Computed values

formula; symmetry; system; method; remark; result
Mg3 O4 Zn1; #215; -; r2SCAN; -; atomic volume 11.8 A^3/atom
In2 Mg1 S3 Se1; #1; uniaxial strain ∥ [100]: +2.4%; r2SCAN; -; static relative permittivity 8.2
As2 Ba1 Mg2; #12; -; PBEsol; -; incompressibility 49 GPa
GeSn3Te3Se; Amm2; -; PET-OMAD-S (machine-learned potential); -; incompressibility 40 GPa
Cs4 K2 Rb2 S3 Se1; #42; -; AM05; doubtful: it includes the strain energy of another functional's geometry; E_form -0.97 eV per atom
IrAsTe; Pmn21; -; PET-OMAD-S (machine-learned potential); without LO-TO splitting; highest phonon wavenumber at q = 0 (without LO–TO splitting) 261 1/cm
S2 Te2 Ti1 W1; #187; ε = +2% along [11-20], all other strain components zero; r2SCAN+rVV10; -; theoretical energy band gap 0.00 eV
As1 Bi2 In4 Sb1; #82; -; r2SCAN; -; atomic volume 35.0 A^3/atom
Al1 As1 Ga3 Sb3; #8; -; sX-LDA; -; atomic volume 26.3 A^3/atom
Be1 Mg1 S4 Zn2; #111; under biaxial strain of -0.5% in the (100) plane; PBEsol; -; static relative permittivity 8.2
Al1 As4 Ga2 Tl1; #121; -; HSE06; -; E_form -0.36 eV per atom
weberite strontium pyroantimonate; -; -; PBEsol; -; "lowest ω_opt(Γ) (< 0 if imaginary) 57.45 1/cm; mean high-frequency relative permittivity 4.119; long-wavelength index of refraction (isotropic average) 2.030"
C4 Hf3 Nb1; #65; -; LDA; -; atomic volume 11.7 A^3/atom
Li1 P1 Ru1 Zr1; #216; -; LDA; -; E_form -0.71 eV per atom
Mg1 O1 Y3; #221; -; r2SCAN; -; atomic volume 22.6 A^3/atom
Co7 Rh1 Ta4; #2; -; PBEsol; -; atomic volume 12.7 A^3/atom
MnAlGe (manganese aluminum germanide); #107; -; LDA; -; lowest ω_opt(Γ) (< 0 if imaginary) 234.5 1/cm
Cu2 Eu3 Mg2 P4; #164; keeping the Ba3Mg2Cu2P4 lattice; HSE06; -; net magnetization 1.91 μB per atom
Cd2 Hg1 S1 Te2; #156; -; PBEsol; doubtful; "lattice thermal conductivity perpendicular to the c axis at 300 K 1.714 W/m-K; Tr(κL)/3 at 300 K with zero isotopic mass variance 1.651 W/m-K"
Cd1 Zn6 Zr2; #191; -; PET-OMAD-S (machine-learned potential); -; lowest ω_opt(Γ) (< 0 if imaginary) 77.20 1/cm
Al1 Cu1 Pt2; #139; -; HSE06; without LO-TO splitting; highest phonon wavenumber at q = 0 (without LO–TO splitting) 275 1/cm
A15 V3Pt; Pm-3n; -1.5% uniaxial strain along [110]; TM; -; DOS within ~0.2 eV of EF 1.411 states/eV per atom
ZnSiN2 (zinc silicon nitride); #166; uniaxial strain ∥ [0001]: +2.4%; HSE06@PBE; -; theoretical energy band gap 3.59 eV
ZnPb3Te4; R3m; -; r2SCAN; -; E_form -0.35 eV per atom